Computed values

Crystal  Space group  Case  Method  Result
MgCa<sub>4</sub>Sb<sub>4</sub>  Cmce, #64  -  DFT-HSE06  calculated E<sub>g</sub> 0.2 eV
ScCa<sub>2</sub>NaS<sub>4</sub>  Cmmm, #65  -  r2SCAN+rVV10  magnetic moment 0.0 Bohr magnetons per atom
PtK<sub>2</sub>As<sub>2</sub>  Cmmm, #65  -  a learned potential, which relaxed it where DFT didn't  equilibrium volume predicted by a machine-learned interatomic potential 27.19 Å³ per atom; E<sub>form</sub> (relaxed and evaluated with an ML potential) -0.421 eV atom⁻¹; energy above hull after MLIP-only relaxation 101 meV/atom
AuTm<sub>4</sub>N<sub>3</sub>  Cmcm, #63  -  DFT-r2SCAN  V/N 16 Å³ per atom
Nb2Co2GaSb  I-42d  -  r2SCAN+rVV10  ρ 8.45 g/cc; energy above the lowest-energy combination of other phases -12 meV/atom; energy of cohesion 5.29 eV atom⁻¹
USbN  P4/nmm, #129  -  r2SCAN+rVV10  calculated E<sub>g</sub> 0.0 eV
V<sub>2</sub>Pb<sub>3</sub>O<sub>8</sub>  R-3m, #166  -  r2SCAN+U  magnetic moment 0.0 Bohr magnetons per atom
VCr<sub>2</sub>Se<sub>3</sub>  P6<sub>3</sub>/mcm, #193  -  DFT-r2SCAN  E<sub>f</sub> -0.8 eV atom⁻¹
BaPbUO6  Cmcm  -  DFT-r2SCAN  E<sub>f</sub> -2.5 eV atom⁻¹
K2ZnF4  I4/mmm  -  DFT-HSE06  calculated E<sub>g</sub> 6.8 eV
TiBa<sub>2</sub>RaS<sub>5</sub>  I4/mcm, #140  -  r2SCAN+rVV10  V/N 28 Å³ per atom
hexagonal diamond Sn  -  -  DFT-r2SCAN  magnetic moment 0.0 Bohr magnetons per atom
Eu4Ti3O10  I4/mmm  -  DFT-r2SCAN  E<sub>f</sub> -3.4 eV atom⁻¹
DyBi2  Cmce  -  DFT-r2SCAN  V/N 30 Å³ per atom
Bi<sub>2</sub>SiO<sub>5</sub>  C2/c, #15  -  DFT-HSE06  calculated E<sub>g</sub> 3.8 eV
BeCo<sub>2</sub>Si  Fm-3m, #225  -  DFT-PBEsol  thermal pressure coefficient at 300 K (PBEsol) 6.27 MPa/K
ReErSi<sub>3</sub>  P6<sub>3</sub>/mmc, #194  -  DFT-r2SCAN  ρ 8.58 g/cc; energy above the lowest-energy combination of other phases 168 meV/atom; total DOS at the Fermi energy 0.50 per eV per atom
VTiS<sub>2</sub>  P-3m1, #164  spin-unpolarized  DFT-r2SCAN  V/N 14 Å³ per atom
ZrBeC  P63/mmc  -  DFT-PBE  magnetic moment 0.0 Bohr magnetons per atom
RhFe<sub>2</sub>P  I-4, #82  double counting: fixed, kelvin: 600  PBEsol+DMFT at 600 K with a fixed double counting  magnetic-ion share of the DMFT DOS at the gap edge where that share is smaller (0 if gapless or if a wide band sets the gap) 0.0 %
Pb<sub>3</sub>NaSe<sub>4</sub>  Pm-3m, #221  -  DFT-r2SCAN  V/N 28 Å³ per atom
LaAlB<sub>2</sub>O<sub>6</sub>  R-3, #148  -  DFT-HSE06  magnetic moment 0.0 Bohr magnetons per atom
beta-HfNBr  R-3m, #166  -  DFT-r2SCAN  magnetic moment 0.0 Bohr magnetons per atom
Al3PSe3  Cc  -  DFT-r2SCAN  V/N 24 Å³ per atom